Calculated properties

A Ga atom (neighbours O at 1.83, 1.84, 1.86 and 1.88 Å; nearest metal In at 2.99 Å; 5.71 Å from the defect) at interstitial H (charge 0; as a hydroxyl; nearest metals Ga at 2.4 Å, Ga at 2.6 Å, In at 2.7 Å, In at 2.8 Å and Ga at 2.8 Å) in a-InGaO (In:Ga = 1:1) was studied in HSE06 on r²SCAN geometries (remark: not checked against measurements; a learned potential made the glass; this method's Ga and In couplings were 30 to 70% too small in two measured radicals; the isotropic part lacks core polarization; this form is never the stable one in HSE06), where its A_iso(⁶⁹Ga) equals 43.1 MHz, its gallium-69 principal hyperfine value of least magnitude equals 40.6 MHz, its intermediate-magnitude principal component of the gallium-69 hyperfine interaction equals 40.7 MHz and its ⁶⁹Ga hyperfine principal value (largest in magnitude) equals 47.9 MHz.

gaseous ReH3 (name: rhenium trihydride) was studied in PBE0-D3(BJ)//ωB97X-D3(BJ) (remark: not checked against measurements; a ground state's spin is unsure; the ion may have a lower form), where its adiabatic electron affinity equals 1.19 eV.

cerium-doped tetragonal-phase Hf0.5Zr0.5O2 (P42/nmc), doping level 6.25% of cation sites (on a (111) polar-phase template at 0% epitaxial strain, in its own energetically favored orientation, one Hf15Zr15Ce2O64 quasirandom configuration) was studied in GGA-PBEsol (remark: the same calculation in r2SCAN+rVV10 missed its lab check), where its energy relative to the polar orthorhombic Pca2_1 film equals 38.5 meV per formula unit.

A B atom (bonded to 4 H and B) of intact adsorbed B2H6 on O(2×2)/Ru(0001) surface with hcp-site O at 1/4 ML coverage (0.99 nm⁻² coverage) was studied in r²SCAN ΔSCF on r²SCAN+rVV10 geometries (remark: not checked against measurements; at best metastable, as a reacted form is lower), where its B 1s XPS chemical shift vs. B bonded to 4 H and B in B2H6 vapor with the adsorbate-free substrate's work function added equals -2.36 eV, its B 1s core-level shift in the initial-state approximation (referenced to B bonded to 4 H and B in gas-phase B2H6, with the pre-adsorption work function added) equals 0.61 eV and its final-state part of ΔBE(B 1s) vs. B bonded to 4 H and B in B2H6(g) (work function Φ of the adsorbate-free surface added) equals -2.97 eV.

Bi/1H-TaS2 monolayer with one upper-face S monovacancy (one Bi atom, no substrate) (at its adsorption site for approach from above) was studied in rev-vdW-DF2 (remark: the same calculation in r2SCAN+rVV10 missed its lab check), where its Δz from the sheet mid-plane (positive upward) equals 2.38 Å.

Within RPBE, a single Ru adatom on Ta(110) with In in a quarter of its top layer (remark: not checked against measurements; the added element's arrangement is assumed) is found to have an adatom migration barrier for hopping in the most favorable direction of 1.678 eV.

Within transition-state theory on HSE06-D3(BJ)//r²SCAN+rVV10, butylphosphonic acid adsorbed on amorphous MoO3, OH coverage 4.1 nm⁻² (native MoOx model) (1.46 nm² supercell) (remark: not checked against measurements; one patch of a glass that a learned potential made) is found to have an Arrhenius E_des for intact molecular desorption at 250 °C of 1.63 eV, a log10[k_des,mol (s⁻¹)] at 150 °C of 0.7, a log10[k_des,mol (s⁻¹)] at 250 °C of 4.4, a log10[k_des,mol (s⁻¹)] at 350 °C of 6.9 and a log10[k_des,mol (s⁻¹)] at 450 °C of 8.7.

Within r²SCAN, interstitial chlorine in rutile GeO2 (remark: the spin is unsure; a lower state may be missing) is found to have a number of singly occupied orbitals in the +3 charge state of 0.0, a number of singly occupied orbitals in the +2 charge state of 1, a number of singly occupied orbitals in the +1 charge state of 0.0, a number of singly occupied orbitals in the 0 charge state of 1, a number of singly occupied orbitals in the -1 charge state of 0.0 and a μ_Cl in the PAW sphere at defect charge state q = +2 of 0.37 Bohr magnetons.

Within HSE, a complex of an arsenic-for-silicon substitution and interstitial hydrogen in quartz (SiO2) (P3_221) (charge -1, spin 1/2, about C1 symmetry, nucleus: As with 3 O at 1.87 to 1.98 Å, part of the defect and with the most spin) (remark: this charge is never the stable one; the isotropic part lacks core polarization; in a test radical the isotropic part was over 25% off the all-electron value) is found to have a ⁷⁵As isotropic hyperfine coupling constant a_iso of 129 MHz and a ⁷⁵As dipolar hyperfine coupling A_dip (A∥ = A_iso + 2A_dip) of 289 MHz.

Within r²SCAN+rVV10, W at the coincidence interface between Ru(0001) and bilayer graphene (substituting on the most compressed Ru site, one solute atom per 0.82 nm², matched at 13:16 surface cells, rotated by 13.9°, graphene strained by -1% and -1%) (remark: not checked against measurements; an idealized interface, with no sites tried inside the graphene) is found to have a segregation energy ΔE_seg from a bulk Ru substitutional site (negative if bound) of 0.10 eV.

the gas-phase reaction cyclo[C(CH(CH3)2)CH2CH2CH(CH3)CH2CH] → cyclo[C(CH(CH3)2)CHCH2CH(CH3)CHCH] + H2 was studied in transition-state theory on r²SCAN-D4//PBE0-D3(BJ) with Lindemann falloff (remark: the same calculation in ωB97M-V missed its lab check on main-group rates), where its log10(k/s⁻¹) at 300 °C and 100 Pa N2 equals -8.5.

gaseous P(SH)3⁺ (doublet, cation of: tris(sulfanyl)phosphine) was studied in ωB97X-D3(BJ), where its P(center)–S(ligand) distance equals 2.037 Å and its θ(S–P–S) equals 110 deg.

An aluminum-for-titanium substitution in anatase TiO2 (I4_1/amd) (charge +1, spin 1, about Cs symmetry, nucleus: O with 1 Al at 1.98 Å and 2 Ti at 2.10 to 2.28 Å, with the most spin, mean of 2 alike) was studied in HSE (remark: a lower, rearranged state exists), where its net p-electron spin within the atom's projector augmented-wave sphere equals 0.701 electrons.

Within HSE06 on r²SCAN geometries, LiNbO3 (R3c) (structure type LiNbO3, shear plane (01-12), shear direction [0-111], other σij = 0) (remark: the same calculation in r2SCAN missed its lab check) is found to have a theoretical strength in shear τth (estimated at the strain of the r²SCAN stress peak) of 9.54 GPa.

A Zn atom (bonded to 4 O; 1.86 Å from the defect) at an O vacancy (charge +2; the missing O was bonded to 2 In and 2 Zn; nearest metals Zn at 1.9 Å, In at 2.2 Å, In at 2.3 Å, Zn at 2.5 Å and In at 3.6 Å) in amorphous In-Ga-Zn oxide (In:Ga:Zn = 3:1:2) was studied in LAK on r²SCAN geometries (remark: such values missed their lab check; a learned potential made the glass), where its nuclear quadrupole coupling constant C_Q of ⁶⁷Zn equals 33.5 MHz.

Within harmonic transition-state theory on RPBE//rev-vdW-DF2, SiF(CH3)3* → Si(CH3)3* + F* on Mo(110) is found to have a log10 of the reverse rate constant in s⁻¹ at 300 °C, per site at unit coverages of 3.1 and a log10 of the reactive sticking probability at 300 °C of -16.1.

Within HISS, one added water molecule (whole or as two hydroxyls) in amorphous InGaZnO4 of low density (5.24 g/cm³) (at a site beside a void where it rests at charge 0 as two hydroxyls, with O bonded to Zn at 2.04 Å, In at 2.21 Å, Zn at 2.27 Å, and O bonded to Zn at 1.98 Å, In at 2.15 Å, Fermi level at the conduction band minimum, against water vapour) (remark: a learned potential made the glass; not checked against measurements, and a related check on crystals missed; without dispersion; one site in one model) is found to have an E^f (q = 0) of -1.36 eV.

Within r²SCAN-D4//ωB97X-D3(BJ), gaseous SiH2(py) (name: dihydrido(pyridine)silicon) (remark: not checked against measurements) is found to have an IP_vert of 6.87 eV, an adiabatic IE of 6.31 eV, a vertical electron affinity of 0.42 eV, an adiabatic electron affinity of 0.81 eV and a vertical photodetachment energy of the anion of 1.10 eV.

Within r²SCAN+rVV10, an O vacancy in the near-interface region of crystalline monoclinic HfO2(001) on amorphous SiO2 (2.2 Å into the amorphous SiO2 from interface 1, total charge 0, reaction: among the atoms of Si-Si + a free H atom, a step that breaks Si-Si and Si-O and forms Si-H) (remark: one path at one site in one model; a more direct path may be much lower; not checked against measurements) is found to have a barrier height for the reverse reaction of 1.33 eV.

The band of the Hf-O stretch of O bonded to two Al and Hf (mixed with the skeletal bend at Al bonded to six O; Al-O stretch of O bonded to two Al and Hf; one mode per cell) at the reacting site after the step O-HfCl3* + H2O → O-HfCl2(OH)* + HCl (earlier: HfCl4 binds at O-H and loses Cl as HCl) on hydroxylated α-Al2O3(0001) surface with 15.3 bridging OH groups per nm² (cell area 1.4 nm²) was studied in GGA-PBEsol (remark: not checked against measurements; the product may have lower forms; rough, from few k-points), where its infrared intensity per cell, sum of the two in-plane polarizations equals 240 km/mol.

Within LAK + Landauer transport, the asymmetric 48.2° grain boundary (5 -7 1)/(-1 -1 1) (Σ15) in bcc W (remark: the same calculation in r2SCAN missed its lab check) is found to have a RA of 1.77 fΩ m², a mean electron reflectance with the (5 -7 1) grain as the incident side of 55.8 %, a mean electron reflectance with the (-1 -1 1) grain as the incident side of 56.9 % and a Landauer conductance per unit cross-sectional area of 0.3178 ×10¹⁵ S/m².

Within rev-vdW-DF2, Al(N(CH3)2)F2(ad) → Al(N(CH3)2)F(ad) + F(ad) (γ-TiAl(110) slab, Al termination) is found to have a d(Al–F) at the transition state for the bond being cleaved of 3.23 Å, an imaginary frequency of the transition state (magnitude, rigid slab) of 113 cm-1, a net Bader charge of the adsorbate at the transition state of -1.51 e and a zero-point energy correction to the forward activation energy of -0.03 eV.

One H2O molecule in non-crystalline SiBCN with 8 atom % H (represented by Si28B24N54C8H10) was studied in r²SCAN+rVV10 (remark: not checked against measurements; the glass is a bond-switching model; for the intact gas, which may also react with the glass; may be too low, as a cell with no path isn't counted; in some cells what the saddle joins is unconfirmed, or the barrier is only a lower bound for its path, or a lower path may be missing, or the gas only turns or shifts at the saddle), where its median permeation barrier over 4 cells (highest point on the lowest-barrier path through the glass, relative to the free gas) equals 0.24 eV, its ZPE-corrected permeation barrier (highest point on the lowest-barrier path through the glass, relative to the free gas, median of 4 cells) equals 0.35 eV, its median diffusion barrier over 4 cells (highest point on the lowest-barrier path through the glass, relative to the lowest-energy site) equals 1.42 eV and its E_top − E_site for diffusion, ZPE included (highest point of the easiest path through the glass above the lowest-energy site, 4-cell median) equals 1.41 eV.

Within scalar-relativistic r²SCAN, an isolated neutral C–Kr atom pair (lowest state found, repulsive part of V(R), classical collision of moving Kr with stationary C, lab-frame projectile energy) (remark: not checked against measurements) is found to have a nuclear stopping cross-section Sn(E) at E = 798 eV of 451 eV Å², a nuclear stopping cross-section Sn(E) at E = 2393 eV of 749 eV Å², a nuclear stopping cross-section Sn(E) at E = 7977 eV of 1110 eV Å² and a nuclear stopping cross-section Sn(E) at E = 23930 eV of 1400 eV Å².